GGA-PBEsol run on CdPt5As (P4/mmm) finished: calculated band gap E_g = 0.0 eV
LDA run on CdZn3Se2Te2 (Pm), -1.2% biaxial strain in the (010) plane (remark: doubtful: the result may owe much to the strain of another method's geometry) finished: calculated band gap E_g = 0.4 eV
BEEF-vdW run on BaTiMnBi2O (Pmmm) (remark: doubtful) finished: calculated band gap E_g = 0.0 eV
SOGGA run on TiWP2 (P-3m1) finished: calculated band gap E_g = 0.0 eV
HSE06 run on Nb8AsP7 (Cmm2), +1.6% biaxial strain in the (010) plane finished: calculated band gap E_g = 0.0 eV
HISS run on IrPdCuAl (F-43m) finished: calculated band gap E_g = 0.0 eV
HSE06 run on Na2Be2AsP (Imma) finished: calculated band gap E_g = 2.1 eV
PBE0 run on SnSi3 (P-3m1) (remark: doubtful) finished: calculated band gap E_g = 1.1 eV
HSE06 run on InScGaAl2N5 (Cm) finished: calculated band gap E_g = 3.2 eV
RS-DDH run on Ag2B2TeS2Se (C2), +1.2% biaxial strain in the (001) plane finished: calculated band gap E_g = 1.9 eV
HSE06 run on Si4C3Ge (P-43m), at 6 GPa finished: calculated band gap E_g = 0.0 eV
GGA-PBEsol run on VIr2Ga (Fm-3m) finished: calculated band gap E_g = 0.0 eV